DFT results

m-HfO2, N–Ca defect pair (N_O–Ca_Hf), charge -2, spin 1/2, on the O site with 4 Hf at a mean 2.20 Å, about C1 symmetry, nucleus: Hf with 6 O at 2.04 to 2.30 Å and 1 N at 2.14 Å, 2.14 Å from the atom with the most spin by r2SCAN on HSE06 geometries (remark: the isotropic part lacks core polarization) -> isotropic hyperfine coupling constant of ¹⁷⁷Hf -22.5 MHz, ¹⁷⁷Hf anisotropic hyperfine parameter b (A∥ = a + 2b) 0.94 MHz